Computed values

[transition-state theory on HSE06-D3(BJ)//r2SCAN+rVV10] amorphous MoO3 with 4.1 OH per nm² (a model of molybdenum's native oxide), carrying the product of O-H* + Mo(NMe2)4 → O-Mo(NMe2)3* + HNMe2, reaction Mo(NMe2)3* + H2 → MoH(NMe2)2* + HNMe2, 1.46 nm² cell, gas at 10 Pa (remark: not checked against measurements; a spin crossing wasn't calculated; a structure isn't fully relaxed; includes a rearrangement of the surface; its electronic state is in doubt; one patch of a glass that a learned potential made; the precursor's own reaction is doubtful): log10 of the net rate per site in s⁻¹, ignoring competing reactions (150 °C) = -7.3, log10 of the net rate per site in s⁻¹, ignoring competing reactions (250 °C) = -5.6, log10 of the net rate per site in s⁻¹, ignoring competing reactions (350 °C) = -4.3, log10 of the net rate per site in s⁻¹, ignoring competing reactions (450 °C) = -3.5
[rev-vdW-DF2//r2SCAN+rVV10] model of the native oxide film on cobalt, wurtzite CoO(0001) with bridging OH at a surface density of 5.7 nm⁻², MoO2Cl2 adsorbed on a full inhibitor layer of butanethiol (bound by BuSH + OH* → C4H9S* + H2O; 5.7 per nm²), less one molecule per cell,, 1.40 nm² cell (remark: not checked against measurements; it binds more strongly between the inhibitors; this method nearly closes the oxide's gap): molecular adsorption energy (negative if bound) = -0.47 eV
[r2SCAN+rVV10] Si0.5Ge0.5(100), with OH on each dimer's Si and H on its Ge, on alternate sides of the row, full inhibitor layer of butanethiol (bound by BuSH → C4H9S* + H*, opening a bond of the surface), 1.22 nm² cell, 1.6 molecules per nm² (remark: one more molecule would fit; this layer may not form): mean length of the S-Si bonds to the surface = 2.13 Å, mean Bader charge of a molecule's largest adsorbed fragment = -0.69 e, change in the cell's dipole moment from the uninhibited surface (positive if its positive end points outward) = 0.16 e Å
[rev-vdW-DF2//r2SCAN+rVV10] a-HfO2 with 6.7 OH groups per nm² after chemisorption of Ru(DMBD)(CO)3 as Ru(DMBD)(CO)2* with loss of CO, reaction Ru(dmbd)(CO)2* + H2 → Ru(dmbd)(CO)(H2)* + CO, 1.19 nm² cell (remark: not checked against measurements; one patch of a glass that a learned potential made; the ligand could probably leave far faster unaided; the precursor's own reaction is doubtful): activation barrier (from the adsorbed state) = 1.83 eV, transition-state energy (relative to the separated reactants) = 1.73 eV
[transition-state theory on r2SCAN+rVV10] Cu2O(100) with bridging OH at an areal density of 5.6/nm², standing in for copper's native oxide, reaction C2H5O* + H2O → EtOH + OH* at a full inhibitor layer of ethanol (bound by EtOH + OH* → C2H5O* + H2O; 5.6 per nm²), 1.43 nm² cell, gas at 10 Pa (remark: this method missed its lab check on layers' densities and losses): log10 of the net rate per site in s⁻¹, ignoring competing reactions (150 °C) = -5.8, log10 of the net rate per site in s⁻¹, ignoring competing reactions (250 °C) = -4.5, log10 of the net rate per site in s⁻¹, ignoring competing reactions (350 °C) = -3.6, log10 of the net rate per site in s⁻¹, ignoring competing reactions (450 °C) = -2.9
[r2SCAN+rVV10] SiO2(101) in the α-cristobalite phase functionalized with Si-H groups at 4.9 nm⁻², (cyclopentadienyl)tris(dimethylamido)hafnium adsorbed, 1.63 nm² cell: change in the cell's dipole moment on adsorption (positive if its positive end points outward) = 0.06 e Å, zero-point correction to the adsorption energy = 0.04 eV, harmonic entropy of adsorption (250 °C, 1 bar) = -211 J/(mol K)
[HSE06-D3(BJ)//r2SCAN+rVV10] hydroxylated hexagonal La2O3(0001) (10.0 OH/nm²), (cyclopentadienyl)tris(dimethylamido)hafnium adsorbed, 1.20 nm² cell (remark: not checked against measurements; includes a rearrangement of the surface; the slab has a lower form; the surface has many forms, and lower ones may exist): molecular adsorption energy (negative if bound) = -1.61 eV
[transition-state theory on rev-vdW-DF2//r2SCAN+rVV10] amorphous WO3 with 4.1 OH per nm² (a model of tungsten's native oxide), carrying the product of O-H* + Ru(dmpd)2 → O-Ru(dmpd)* + Hdmpd, reaction Ru(dmpd)* + H2 → RuH* + Hdmpd, 1.46 nm² cell, gas at 10 Pa (remark: not checked against measurements; a structure isn't fully relaxed; one patch of a glass that a learned potential made; the precursor's own reaction is doubtful): Arrhenius activation energy of desorption of the gaseous product (250 °C) = 3.59 eV, log10 of the rate constant of desorption of the gaseous product in s⁻¹ (250 °C) = -14.6
[RPBE//r2SCAN+rVV10] bare β-Mo2N(001), reaction MoO2Cl2 → MoO2Cl* + Cl*, 1.44 nm² cell (remark: r2SCAN+rVV10 missed its lab check on barriers; its electronic state is in doubt; r2SCAN+rVV10's magnetism here may be an artefact; the slab has a lower form): activation barrier (from the adsorbed state) = 0.39 eV, transition-state energy (relative to the separated reactants) = -2.88 eV
[transition-state theory on rev-vdW-DF2//r2SCAN+rVV10] pristine Ru(0001), RuO4 adsorbed on a full inhibitor layer of butyltrihydroxysilane (bound by Si(nBu)(OH)3 → SiC4H11O3* + ½ H2; 5.1 per nm²), 1.57 nm² cell (remark: not checked against measurements; the adsorbed precursor is ionized, so this holds only at about one per cell; with estimated vibrations): Arrhenius activation energy of molecular desorption (250 °C) = 0.64 eV, log10 of the rate constant of molecular desorption in s⁻¹ (150 °C) = 7.8, log10 of the rate constant of molecular desorption in s⁻¹ (250 °C) = 9.2, log10 of the rate constant of molecular desorption in s⁻¹ (350 °C) = 10.2
[transition-state theory on optB88-vdW//r2SCAN+rVV10] clean (100) surface of TiN, reaction [C4H9S]* + InMe3 → Me* + [C4H9S]InMe2 (InMe3 = trimethylindium) at a full inhibitor layer of butanethiol (bound by BuSH → C4H9S* + ½ H2; 5.6 per nm²), less one molecule per cell,, 1.78 nm² cell, gas at 10 Pa (remark: not checked against measurements; from a constrained structure, not a true saddle; in the adsorbed product the ligand only bridges to the surface; the products lie above the transition state; the reference layer relaxed to a lower form; the top may be a constrained point on the way into the layer; with estimated vibrations): log10 of the reverse rate constant in s⁻¹ (250 °C) = 12.4
[transition-state theory on optB88-vdW//r2SCAN+rVV10] bare a-Al2O3, reaction Ru(PhEt)(Et-chd) → Ru(PhEt)* + Et-chd (Ru(PhEt)(Et-chd) = (1-ethyl-1,4-cyclohexadiene)(ethylbenzene)ruthenium), 1.11 nm² cell, gas at 10 Pa (remark: r2SCAN+rVV10 missed its lab check on sticking probabilities; a higher saddle may lie on the way; a lower path may exist; crowded by its periodic images; one patch of a glass that a learned potential made; the saddle may be that of another motion): log10 of the reverse rate constant in s⁻¹ (250 °C) = 6.1, log10 of the reaction probability per collision (250 °C) = -1.9
[transition-state theory on r2SCAN+rVV10] pristine W(110), MoF6 adsorbed on a full inhibitor layer of (dimethylamino)trimethylsilane (bound by SiMe3(NMe2) → SiC5H14N* + ½ H2; 2.0 per nm²), less one molecule per cell,, 1.48 nm² cell (remark: not checked against measurements; with estimated vibrations): log10 of the prefactor of molecular desorption in s⁻¹ (400 °C) = 16.6
[transition-state theory on ωB97M-V//r2SCAN+rVV10] non-crystalline Si3N4 with areal densities of 4.3 F and 4.3 NH per square nanometre, tetrakis(ethylmethylamido)hafnium adsorbed, 1.16 nm² cell, gas at 10 Pa (remark: not checked against measurements; crowded by its periodic images; one patch of a glass that a learned potential made; the slab has a lower form): log10 of the equilibrium fractional coverage by the intact molecule, ignoring reactions (250 °C) = -4.6
[transition-state theory on optB88-vdW//r2SCAN+rVV10] pristine Mo(110), MoO2Cl2 adsorbed on a full inhibitor layer of (dimethylamino)dimethyl(3,3,3-trifluoropropyl)silane (bound by SiMe2(C2H4CF3)(NMe2) → SiC7H15NF3* + ½ H2; 2.0 per nm²), 1.54 nm² cell, gas at 10 Pa (remark: not checked against measurements; the adsorbed precursor is ionized, so this holds only at about one per cell; with estimated vibrations): log10 of the equilibrium fractional coverage by the intact molecule, ignoring reactions (400 °C) = -6.4
[transition-state theory on r2SCAN+rVV10] pristine Co(0001), reaction C4H10O3P* + H2O → BuPO3H2 + OH* at a full inhibitor layer of butylphosphonic acid (bound by BuPO3H2 → PC4H10O3* + ½ H2; 5.4 per nm²), 1.47 nm² cell, gas at 10 Pa (remark: this method missed its lab check on layers' densities and losses; a lower path may exist; a structure isn't fully relaxed): Arrhenius activation energy of the reaction from the adsorbed state (250 °C) = 0.86 eV, log10 of the prefactor of the reaction from the adsorbed state in s⁻¹ (250 °C) = 13.1, log10 of the rate constant of the reaction from the adsorbed state in s⁻¹ (250 °C) = 4.8, log10 of the reverse rate constant in s⁻¹ (250 °C) = 7.7, log10 of the reaction probability per collision (250 °C) = -10.8
[r2SCAN+rVV10] pristine Cu(111), Si2Cl6 adsorbed on a full inhibitor layer of aniline (bound by aniline → C6H6N* + ½ H2; 5.4 per nm²), less one molecule per cell,, 1.48 nm² cell (remark: not checked against measurements): molecular adsorption energy (negative if bound) = -0.44 eV